According to r²SCAN+U with independent particles and HSE06's gap, at long wavelengths, SrBiCdFeO₆ [P2₁, #4] (gap: HSE06, wavelength: 589, thickness: 500) has a long-wave refractive index by independent particles of 2.35 and a long-wave birefringence by independent particles of 0.056.
At the r²SCAN+U with independent particles and r²SCAN+U's gap, at long wavelengths level, Ni₃O₄ [Cmmm, #65] (gap: own, wavelength: 589, thickness: 500) shows a long-wave refractive index by independent particles of 2.74 and a long-wave birefringence by independent particles of 0.329.
At the r²SCAN+U with independent particles and r²SCAN+U's gap, at long wavelengths level, SrCaCrTiO₆ [Pc, #7] (gap: own, wavelength: 589, thickness: 500) shows a long-wave refractive index by independent particles of 2.64 and a long-wave birefringence by independent particles of 0.077.
At the r²SCAN with independent particles and G0W0's gap, at long wavelengths level, Sb2O5 [C2/c] (gap: G0W0, wavelength: 589, thickness: 500) shows a long-wave refractive index by independent particles of 1.99 and a long-wave birefringence by independent particles of 0.064. In the lab, it shows a refractive index of 2 (at 589 nm).